DFT results

cubic CrRb$_2$CsH$_6$ (No. 225) by r2SCAN => electron band mass 0.70 m₀
olivine-type CoCaGeO$_4$ by HSE06 => calculated direct gap E$_g$^dir 4.02 eV
monoclinic PaBa$_2$Cs$_3$Te$_6$ (No. 12) by r2SCAN+rVV10 => protactinium 5f band centre (filled states only, valence band top at zero) -0.55 eV, electron occupation of the 5s subshell per tellurium atom 1.8, tellurium 5s band centre (filled states only, valence band top at zero) -9.51 eV, electron occupation of the 5p subshell per tellurium atom 4.9, tellurium 5p band centre (filled states only, valence band top at zero) -0.99 eV
orthorhombic Tb$_2$SrO$_4$ (No. 62) by r2SCAN shifted to the HSE06 gap (remark: 4f levels left out) => threshold energy for direct absorption of 1 per micrometer 5.78 eV, calculated absorption onset energy minus bandgap 0.61 eV, threshold energy for direct absorption of 10 per micrometer 6.25 eV, linear absorption coefficient (direct transitions, 589 nm) 0.00 per μm, ideal PCE at 0.5 μm absorber thickness (direct transitions only) 0.0 %
Cs4HgSb2 (R-3m) by r2SCAN+rVV10 shifted to the HSE06 gap => calculated absorption onset energy minus bandgap 0.51 eV, threshold energy for direct absorption of 10 per micrometer 2.25 eV, linear absorption coefficient (direct transitions, 589 nm) 2.6 per μm, ideal PCE at 0.5 μm absorber thickness (direct transitions only) 16.8 %
monoclinic NbRb$_2$I$_4$Br$_2$ (No. 12) by r2SCAN+rVV10 => heat of formation -1.26 eV per atom
LaZnZr2N4 (Cmcm) by r2SCAN => wavelength of the reflectance dip 540 nm, R$_{min}$ at the reflectivity dip 18 %
monoclinic SrB$_2$O$_6$H$_4$ (No. 15) by r2SCAN => volume 8.9 Å³ per atom